DFT (PBEsol) gives TiV₂Sn (#40) an electronic density of states near the Fermi level (within about 0.2 eV) of 1.708 states/eV per atom.
BEEF-vdW predicts that ZrHfAlC (#164) has an electronic density of states near the Fermi level (within about 0.2 eV) of 0.330 states/eV per atom.